First-principles data

Q: What does HISS give for an oxygen vacancy close to the interface between amorphous SiO2 and (-201) β-Ga2O3 (2.9 Å into the β-Ga2O3 layer from interface 1, site with 4 gallium neighbours) (remark: one site in one model; not converged with the cell's size; the same calculation in HSE06 missed its lab check)?
A: The ε(+2/0) − E_VBM(β-Ga2O3) is 3.67 eV and the ε(0/-2) − E_VBM(β-Ga2O3) is 4.47 eV.

Task: estimate the HSE result for an C atom in an interstitial position near the boundary between nitrided SiO2 and 4H-SiC polar faces (1.2 Å into the amorphous SiO2 from interface 1, the Si face, (0001), of 4H-SiC against nitrided SiO2, bonded to 1 C + 1 H at charge +2, bonded to 1 C + 1 H + 2 Si at charge -2) (remark: one site in one model; the defect moves or rebonds away from this site; this method missed its lab check).
Answer: isotropic C-13 hyperfine coupling of the atom with the largest spin density, charge state +1 241.4 MHz

Task: estimate the rev-vdW-DF2 result for the band of the symmetric C-H stretch of CH2 bonded to C and N (3 modes per cell) at the reacting site after the step Si-H* + Hf(NEt2)4 → Si-Hf(NEt2)3* + HNEt2 on Si(100)-(2×1), with one H on each dimer atom (1.2 nm² cell) (remark: the product may have lower forms).
Answer: harmonic vibrational frequency (intensity-weighted average) 2847 cm-1

Q: What does HSE06 on r2SCAN geometries give for an In atom (bonded to 5 O; 3.90 Å from the defect) at an O vacancy holding two H (charge 0; as one H on metal and a hydroxyl; the missing O was bonded to 3 In; nearest metals In at 2.0 Å, In at 2.2 Å, In at 2.3 Å, Zn at 3.0 Å and In at 3.2 Å) in a-InGaZnO4 (remark: such values missed their lab check, which had only other elements; a learned potential made the glass; includes a lasting rearrangement of the glass; the sign means little, as η is near 1)?
A: The QCC C_Q for In-115 is 286 MHz.

Q: What does B3LYP-D4/C-PCM give for the fourth transition state in the aqueous cleavage of the Zr-O bond of Zr(OH)3-OZr(OH)3 (a cluster model of ZrO2) by HF2⁻ (no further explicit waters, etchant at 1 mol/L, a path on which the metal first binds the new group; at this point: Zr-O breaks)?
A: The zirconium–oxygen separation along the bond to the leaving group is 3.087 Å and the imaginary frequency magnitude is 125 cm-1.

Q: What does rev-vdW-DF2 give for PH2(ads) → PH(ads) + H(ads) on RuAl(110) with mixed Al/Ru termination (remark: this method missed its lab check; the saddle is mainly another motion than the bond's breaking)?
A: The activation energy from the adsorbed reactant is 0.43 eV.

Task: estimate the HSE06-D3(BJ)//r2SCAN+rVV10 result for the ligand transfer F* + Sn(acac)2 → acac* + SnF(acac), which hands acac to a top Zn atom (originally bonded to 5 F) on (110) surface of ZnF2 (surface unit cell of 1.65 nm²) (remark: not checked against measurements).
Answer: initial-state adsorption energy E_ads (negative values indicate binding) -2.09 eV and net reaction energy including product desorption, relative to the separated reactants -0.69 eV

Task: estimate the HSE06-D3(BJ)//r2SCAN+rVV10 result for the reaction Mn(NMe3)2* + 2 Cl* → Mn vacancy + MnCl2(NMe3)2(g) at a top Mn atom (originally bonded to 5 Cl) on (10-14) surface of MnCl2 (surface unit cell of 1.58 nm²) (remark: not checked against measurements; a state may be metastable).
Answer: energy to desorb the etch product 2.21 eV

Task: estimate the PBEsol on rescaled r2SCAN geometries result for a free-standing 1.25 nm diameter [0001] nanowire of Re (space group P63/mmc) (37 atoms per repeat) (remark: this method missed its lab check on elements' work functions).
Answer: work function Φ 4.63 eV

Q: What does r²SCAN give for a Zn atom (bonded to 5 O; 3.85 Å from the defect) at interstitial H (charge +1; as a hydroxyl; nearest metals Zn at 2.4 Å, Zn at 2.4 Å, In at 2.6 Å, Ga at 2.7 Å and In at 2.9 Å) in a-In–Ga–Zn–O with cation ratio In:Ga:Zn = 5:1:6 (remark: not checked against measurements; a learned potential made the glass; without the cell's charged background, about 0.2 eV higher per unit of positive charge; with the core hole its sign may differ)?
A: The initial-state Zn 1s core-level binding energy shift relative to the Zn average in the defect-free film is -0.22 eV and the initial-state chemical shift of the Zn 1s XPS binding energy from the same atom's defect-free value is -0.25 eV.

Q: What does optB88-vdW//rev-vdW-DF2 give for SiH3Cl* → SiH2Cl* + H* on Si-terminated CoSi2(111) with 3.4 EtCp nm⁻² preadsorbed (1.49 nm² surface supercell) (remark: the same calculation in rev-vdW-DF2 missed its lab check on clean surfaces' barriers; the layer has a lower arrangement that the search missed; DFT didn't follow the whole path)?
A: The activation energy from the adsorbed reactant is 1.47 eV and the ETS relative to the gas-phase reactant is 1.02 eV.

Task: estimate the r2SCAN+rVV10 result for a complex of one oxygen vacancy and 2 hydrogen atoms near the interface of amorphous Al2O3 on single-layer MoS2 (a-Al2O3 side of interface 1, d = 1.5 Å) (remark: one site in one model; includes a wider rearrangement of the stack; a lower structure may be missing; the passivant doesn't stay bonded at the defect; an unsure charge correction; not checked against measurements).
Answer: E_pass with H2 molecules, EF at midgap of monolayer MoS2, negative means exothermic -0.91 eV